CoGe2F6 in P-1, triclinic, on the lattice of CrGe2F6 | hybrid DFT (HSE06) | computed energy band gap 4.92 eV
Zn4Ag5 in I4/mmm, tetragonal | BEEF-vdW | computed energy band gap 0.00 eV
chromium trichloride in Pm-3m, cubic | PBEsol+SOC (remark: not the ground state) | computed energy band gap 0.00 eV; vs measured: CrCl3 (phase not stated): band gap = 3.0 eV (bulk)
Cd2GaFe3 in P4/mmm, tetragonal, on the lattice of Fe3GaAl2 | hybrid DFT (HSE06) | computed energy band gap 0.00 eV
Al6CuPtRh in P4mm, tetragonal | hybrid DFT (HSE06) | computed energy band gap 0.00 eV
HgZn2Cd2STe4 in P1 | hybrid DFT (HSE06) | computed energy band gap 1.36 eV
Sc3As2Te in P-3m1, trigonal | HSE12s | computed energy band gap 0.00 eV
BiNaBaS3 in P21/m, monoclinic | hybrid DFT (HSE06) | computed energy band gap 2.02 eV
Sc2AgLiSe4 in I-4, tetragonal | HISS | computed energy band gap 3.16 eV
VRuCoCd in P4mm | mBEEF | computed energy band gap 0.00 eV
BaCu2O2 in I41/amd, -3% biaxial strain in the (110) plane | DFT (r2SCAN) | computed energy band gap 1.35 eV
Pt3Co4Ti in I4/mmm, tetragonal, at 9 GPa | DFT (r2SCAN) (remark: doubtful) | computed energy band gap 0.00 eV
Cu5Ni3 in P4mm, tetragonal | MS-PBEl | computed energy band gap 0.00 eV
strontium molybdate in I41/a, tetragonal, at 16 GPa | DD-RSH-CAM | computed energy band gap 6.76 eV
Cs8SeSTe2 in P2/m, monoclinic | hybrid DFT (HSE06) | computed energy band gap 2.55 eV
PdSiSe3 in C2/m, monoclinic | hybrid DFT (HSE06) | computed energy band gap 1.85 eV